Computed values

Compound & Symmetry & System & Functional & Remark & Result \\
\hline
Al1 C1 Ta2 & P6$_{3}$/mmc & Cl at a vacancy trap on the C sublattice, Cl coordination: 6 Ta + 6 C, vacancy E$_{f}$ included, Cl ref.: HCl with H$_{2}$ evolved, C ref.: pure element & r²SCAN+rVV10 on rescaled r²SCAN geometries & not checked against measurements; a site further from the vacancy may bind it more & energy of solution ΔE$_{sol}$ (ZPE not included) 6.24 eV; impurity solution energy after r2SCAN zero-point correction 6.25 eV \\
Ni1 Si1 & Pnma & point defect Cd$_{\mathrm{Si}}$ & RPBE on r²SCAN geometries & not checked against measurements & heat of solution of cadmium (references: bulk Cd and bulk Si) 1.52 eV \\
C1 W2 & P-31m & O at a vacancy trap on the W sublattice, O adjacent to 3 W and 1 C, including the cost of creating the W vacancy, relative to gas-phase O$_{2}$ and pure tungsten & RPBE on rescaled r²SCAN geometries & not checked against measurements & energy of solution ΔE$_{sol}$ (ZPE not included) 0.14 eV; impurity solution energy after r2SCAN zero-point correction 0.18 eV \\
ZrC & Fm-3m & Os on Zr's site, rich limits set by the pure elements or spontaneous vacancies, ignoring other compounds & optB86b-vdW on r²SCAN geometries & not checked against measurements & solution energy of Os under Zr-rich conditions, relative to bulk Os 3.47 eV; solution energy of Os under C-rich conditions, relative to bulk Os 2.29 eV \\